Pd5SnTe2 (I4/mmm), -1% biaxial strain in the (001) plane by r²SCAN+D3(BJ) => cell length a 3.972 Å, cell parameter along the c axis 19.68 Å, density 9.689 g/cm3, nearest-neighbor distance averaged over all atoms 2.683 Å, minimum distance from Sn to its nearest neighbors 2.809 Å, longest Sn–neighbour distance in the first coordination sphere 2.819 Å
CaMg2CdTe3Se (C2/m, #12) by PET-OMat-S (machine-learned potential) => average volume per atom 27.6 Å^3/atom